Q: What does DFT-PBEsol give for the Ni impurity in the coherent twin boundary (Σ3 [11̄0](111) symmetric tilt) of FCC Al (1.21 at/nm² of solute) (remark: the same calculation in r2SCAN missed its lab check; the solute's site lies off the boundary plane)?
A: The solute segregation energy from its most stable site in bulk Al to the most favourable segregation site (negative for exothermic segregation) is -0.01 eV.